Calculated properties

formula; space group; functional; specific isochoric heat capacity c_v at T = 298 K [J/(g K)]
Ca₃Te₂Se; Immm; r2SCAN+rVV10; 0.317
Cd₃MgS₄; P4̄3m; r2SCAN+rVV10; 0.372
cubic perovskite potassium magnesium fluoride; -; r2SCAN; 0.888
orthorhombic barium orthosilicate; -; r2SCAN; 0.364